DFT-HSE06 run on Y11Nb3O24 (space group P1) finished: calculated energy gap = 4.8 eV
DFT-r2SCAN run on Sr-Pd-Pt-Ga compound SrPdPt2Ga2 (space group P-3m1, trigonal) finished: shortest Pt–Ga bond length = 2.50 Å, shortest Pd–Ga bond length = 2.78 Å, shortest Sr–Pt bond length = 3.31 Å
DFT-r2SCAN run on Ru-Zn-Al compound RuZn2Al (space group Immm, orthorhombic) finished: worst-axis ρ_0λ = 43.9 ×10⁻¹⁶ Ω m²
DFT-r2SCAN run on YZrRu2 (space group Fm-3m) finished: ε″ (interband, 3 eV) = 15, ε″ (interband, 5 eV) = 10
r²SCAN+rVV10 run on La4PdSe3 (lanthanum palladium selenide) (space group P2/c, monoclinic) finished: ħω_p = 1.76 eV, root mean square (RMS) electron velocity on the Fermi surface = 2.62 ×10⁵ m/s, resistivity–mean free path product (ρλ) = 45.0 ×10⁻¹⁶ Ω m², min. plasma freq. = 1.60 eV, largest principal value of ω_p = 1.95 eV, resistivity–mean free path product along the best axis = 38.8 ×10⁻¹⁶ Ω m²
DFT-r2SCAN run on CaMg5Au2 (space group Immm) finished: reflectance at 450 nm = 72 %, reflectance at 550 nm = 77 %, reflectance at 633 nm = 77 %, reflectance at 650 nm = 77 %
r²SCAN+U run on Ba2 Co2 La1 O8 Ta1 (space group P2/m, monoclinic) finished: EFG V_zz (Ba) = 2.03 ×10²¹ V/m², electric field gradient asymmetry η at the barium nucleus = 0.27, Ba NQCC (absolute value) = 11.6 MHz, frequency of the uppermost Ba NQR line = 5.86 MHz, EFG V_zz (La) = -3.82 ×10²¹ V/m², electric field gradient asymmetry η at the lanthanum nucleus = 0.29
r²SCAN+rVV10 shifted to the HSE06 gap run on Fr2KInBr6 (space group Fm-3m) finished: n(0) = 1.77, high-frequency relative permittivity = 3.14, index of refraction at 589 nm = 1.81, reciprocal dispersive power = 29, optical absorption edge at 1 μm⁻¹ (direct transitions only) = 4.09 eV, calculated onset–gap separation (E_onset − E_gap) = 0.35 eV
r²SCAN+rVV10 run on C2H16N2Na4O16P4Zn (space group P-1, triclinic) finished: E_f = -1.4 eV per atom
DFT-r2SCAN run on As1 Cl1 Hg3 S4 (space group P6_3mc, hexagonal) finished: E above hull = 11 meV atom⁻¹, E_coh per atom = 2.26 eV per atom, theoretical density = 6.17 g/cm3, ΔE_f with SOC = -0.334 eV per atom
DFT-HSE06 run on C14H18Cl2N2 (space group C2, monoclinic) finished: calculated energy gap = 4.8 eV
r²SCAN+rVV10 shifted to the HSE06 gap run on BaSrMnS3 (barium strontium manganese sulfide) (space group Pnma, orthorhombic) finished: n(0) = 2.24, high-frequency relative permittivity = 5.00, index of refraction at 589 nm = 2.34, zero-frequency electronic birefringence Δn(0) = 0.051, double refraction for 589 nm light = 0.067, reciprocal dispersive power = 15
DFT-r2SCAN run on ScMg5Ag4 (space group P4/mmm) finished: width of the energy range where the principal components of Re ε differ in sign = 0.00 eV, avg. Im ε_inter for λ from 800 to 2500 nm = 35
DFT-HSE06 run on KNa2OsO5 (space group Immm) finished: maximum absolute site-projected moment within Os spheres = 0.32 Bohr magnetons, maximum absolute site-projected moment within O spheres = 0.13 Bohr magnetons
DFT-r2SCAN run on Ca-Ag-Ga-Al compound Ca2Ag3GaAl4 (space group P-4m2, tetragonal) finished: EFG V_zz (Ca) = 1.35 ×10²¹ V/m², electric field gradient asymmetry η at the calcium nucleus = 0.34, Ca NQCC (absolute value) = 1.34 MHz, frequency of the uppermost Ca NQR line = 0.283 MHz, EFG V_zz (Ga) = -3.55 ×10²¹ V/m², electric field gradient asymmetry η at the gallium nucleus = 0.00
DFT-r2SCAN run on BaCe2ZnN4 (barium cerium zinc nitride) (space group Cmcm, orthorhombic) finished: average Bader charge of Ba = 1.41 e, average Bader charge of Ce = 2.01 e, average Bader charge of Zn = 0.93 e, average Bader charge of N = -1.59 e
DFT-r2SCAN run on VPd5Pt6 (space group Immm) finished: shortest Pd–Pt bond length = 2.69 Å, shortest V–Pt bond length = 2.69 Å, shortest Pd–Pd bond length = 2.73 Å
DFT-r2SCAN run on Ca1 O4 Se1 (space group Cmce, orthorhombic) finished: stiffness matrix element C11 = 146 GPa, stiffness matrix element C12 = 17.4 GPa, stiffness matrix element C13 = 43.1 GPa, stiffness matrix element C22 = 131 GPa, stiffness matrix element C23 = 36.0 GPa, stiffness matrix element C33 = 146 GPa
DFT-r2SCAN run on BaPdPtGe2 (barium palladium platinum germanide) (space group I-4m2, tetragonal) finished: unscreened free-carrier plasma energy ħω_p = 4.67 eV, unscreened plasma energy (minimum over polarisation directions) = 3.48 eV, lowest plasmon frequency = 12.00 eV, plasmonic FOM (−Re ε/Im ε) at 633 nm = 0.46, fraction of incident sunlight absorbed by an opaque specimen = 44 %, visible light transmittance of a 10 nm film = 39 %
DFT-r2SCAN run on Zn-Ga compound Zn2Ga (space group Fd-3m, cubic) finished: average Bader charge of Zn = 0.00 e, average Bader charge of Ga = -0.01 e
DFT-r2SCAN run on Ca-Ag-In compound CaAg2In3 (space group Immm, orthorhombic) finished: worst-axis ρ_0λ = 21.1 ×10⁻¹⁶ Ω m²
r²SCAN+rVV10 run on MgIn2SnBr6 (space group R3) finished: hole eff. mass (ab plane) = 1.7 mₑ, effective mass of holes in the c direction = 2.5 mₑ
r²SCAN+U shifted to the HSE06 gap run on NaWF6 (space group C2/m) finished: calculated onset–gap separation (E_onset − E_gap) = 4.01 eV, optical absorption edge at 10 μm⁻¹ (direct transitions only) = 6.39 eV, optical absorption coefficient for vertical transitions at a wavelength of 589 nm = 0.00 per μm, limiting efficiency of a 0.5-micrometre-thick solar cell based on the direct absorption spectrum = 1.1 %
r²SCAN+rVV10 run on CaAgBr4 (space group P21/c) finished: electron effective mass m* = 26.00 mₑ
DFT-r2SCAN run on YbBe2H6 (ytterbium beryllium hydride) (space group P-1, triclinic) finished: real permittivity ε′ at 633 nm = 3.4, ε_2 at 633 nm = 1.8
DFT-r2SCAN run on Ca2Zn4Ga3Si (calcium zinc gallium silicide) (space group P-4m2, tetragonal) finished: CIELAB lightness L* = 79, colour parameter a* = 0.00, color parameter b* = 0.00, C*_ab = 0.00
DFT-r2SCAN run on Ca2NiCuP2 (calcium nickel copper phosphide) (space group P-6m2, hexagonal) finished: abs. cross section per particle volume (small sphere in water, 400–700 nm) = 19 μm²/μm³, abs. cross section per particle volume (small sphere in water, 700–1350 nm) = 10 μm²/μm³
DFT-r2SCAN run on SrAu2P4 (space group Fddd) finished: EFG V_zz (Sr) = -4.21 ×10²¹ V/m², electric field gradient asymmetry η at the strontium nucleus = 0.18, Sr NQCC (absolute value) = 31.1 MHz, frequency of the uppermost Sr NQR line = 5.17 MHz, EFG V_zz (P) = -7.68 ×10²¹ V/m², electric field gradient asymmetry η at the phosphorus nucleus = 0.67
DFT-r2SCAN run on LaAgIn (space group P-6m2) finished: density of states at the Fermi energy = 0.58 per eV per atom
r²SCAN+rVV10 run on C40H24CuN6O6 (space group P-1) finished: effective density of states in the valence band at 300 K = 2e+20 per cm³, ΔE to next VB (same spin) = 0.00 eV, energy distance to the opposite-spin VBM = 0.08 eV
DFT-r2SCAN run on Ca-La-Ir compound CaLaIr (space group Pnma, orthorhombic) finished: real permittivity ε′ at 633 nm = 7.9, ε_2 at 633 nm = 11
DFT-r2SCAN run on Co1 Ge1 La1 Si2 (space group I4mm, tetragonal) finished: stiffness matrix element C11 = 208 GPa, stiffness matrix element C12 = 63.6 GPa, stiffness matrix element C13 = 67.7 GPa, stiffness matrix element C33 = 212 GPa, stiffness matrix element C44 = 65.2 GPa, stiffness matrix element C66 = 74.2 GPa